DFT results

1. breaking of the silicon-silicon bond in Si(OH)₃-SiH₃ (a molecular model of silicon) by the OH⁻ ion in water, 3 further explicit waters, etchant at 1 mol/L, associative path: B3LYP-D4/C-PCM (remark: this method missed its lab check) ΔG(lower → upper point) at T = 25 °C using the barrier-determining pair from ωB97M-V 63.4 kJ/mol
2. aqueous cleavage of the Si-O bond of Si(OH)-O at a bridgehead of the cage Si(OSiH2O)3SiH (a cluster model of SiO2) by HF2⁻, 3 further explicit waters, etchant at 1 mol/L, associative path: B3LYP-D4/C-PCM (remark: this method missed its lab check) ΔG(lower → upper point) at T = 25 °C using the barrier-determining pair from ωB97M-V 55.6 kJ/mol
3. H₃O⁺-assisted cleavage of the Sc–O bond by HF in water for the Sc(OH)F(H₂O)-OSc(OH)₂(H₂O) cluster model of Sc₂O₃, 3 further explicit waters, etchant at 1 mol/L, its parts already together, a path on which the metal first binds the new group: B3LYP-D4/C-PCM (remark: this method missed its lab check; the metal has fewer neighbors than in many solids, so may react far more easily than its film; the metal may hold too few waters; ωB97M-V's barriers on metals are below measured ones; forms with a further bridge, which can be much lower, were left out) ΔG(lower → upper point) at T = 25 °C using the barrier-determining pair from ωB97M-V 43.5 kJ/mol
4. water-induced Si–F scission in Si(OH)₂F-F under aqueous conditions, 3 further explicit waters, in pure water, associative path: B3LYP-D4/C-PCM (remark: this method missed its lab check) ΔG(lower → upper point) at T = 25 °C using the barrier-determining pair from ωB97M-V 37.7 kJ/mol
5. Al–N bond cleavage in [Al(OH)₃–NH₂]⁻ (a cluster model of AlN in alkaline solution) by aqueous OH⁻, 3 further explicit waters, etchant at 1 mol/L, hydrolysis: B3LYP-D4/C-PCM (remark: this method missed its lab check; continuum solvation is poor at so high a charge; the metal has fewer neighbors than in many solids, so may react far more easily than its film; the metal may hold too few waters; ωB97M-V's barriers on metals are below measured ones) ΔG(lower → upper point) at T = 25 °C using the barrier-determining pair from ωB97M-V 6.7 kJ/mol
6. GeCl(OH)₂–OGeH₃ + H₃O⁺(aq) (Ge–O acid hydrolysis, GeO₂ cluster model), 3 further explicit waters, etchant at 1 mol/L, associative path: B3LYP-D4/C-PCM (remark: this method missed its lab check) ΔG(lower → upper point) at T = 25 °C using the barrier-determining pair from ωB97M-V 50.3 kJ/mol
7. aqueous reaction SiH(SiH₃)₂-OH + HF (Si–O cleavage, silicon cluster model), 3 further explicit waters, etchant at 1 mol/L, associative path: B3LYP-D4/C-PCM (remark: this method missed its lab check) ΔG(lower → upper point) at T = 25 °C using the barrier-determining pair from ωB97M-V 66.3 kJ/mol
8. Ge(SiH₃)(OH)₂-SiH₃ + HO₂⁻ reaction in aqueous solution (Ge–Si bond oxidation, SiGe cluster model), 6 further explicit waters, etchant at 1 mol/L, multistep oxidation: B3LYP-D4/C-PCM (remark: this method missed its lab check; ωB97M-V's barriers for Ge and SiGe are far above those from measured etch rates) ΔG(lower → upper point) at T = 25 °C using the barrier-determining pair from ωB97M-V 18.4 kJ/mol
9. the aqueous cleavage of the Si-N bond of Si(NH2)3-N(SiH3)2 (a cluster model of silicon nitride) by NH3, 3 further explicit waters, etchant at 1 mol/L, associative path: B3LYP-D4/C-PCM (remark: this method missed its lab check; ωB97M-V's Si-N barriers are far below those from measured etch rates) ΔG(lower → upper point) at T = 25 °C using the barrier-determining pair from ωB97M-V 138.5 kJ/mol
10. the aqueous oxidation of the Si-Si bond of SiF3-Si(SiH3)3 (a cluster model of silicon) by HO2⁻, 3 further explicit waters, etchant at 1 mol/L, multistep oxidation: B3LYP-D4/C-PCM (remark: this method missed its lab check) ΔG(lower → upper point) at T = 25 °C using the barrier-determining pair from ωB97M-V 20.5 kJ/mol
11. aqueous cleavage of the Si-H bond of SiH(SiH3)2-H (a cluster model of silicon) by water (helped by ethylenediamine), 3 further explicit waters, etchant at 1 mol/L, associative path: B3LYP-D4/C-PCM (remark: this method missed its lab check) ΔG(lower → upper point) at T = 25 °C using the barrier-determining pair from ωB97M-V 87.8 kJ/mol
12. rupture of the Si–N linkage upon OH⁻ attack on Si(NH₂)₂(OH)–NHSiH₃ (a molecular model of silicon nitride) in aqueous media, 3 further explicit waters, etchant at 1 mol/L, associative path: B3LYP-D4/C-PCM (remark: this method missed its lab check; ωB97M-V's Si-N barriers are far below those from measured etch rates) ΔG(lower → upper point) at T = 25 °C using the barrier-determining pair from ωB97M-V 77.9 kJ/mol